Simulation summary

PBEsol predicts that Na3BaSr2P3 [Amm2] has an electron effective mass of 0.37 electron masses.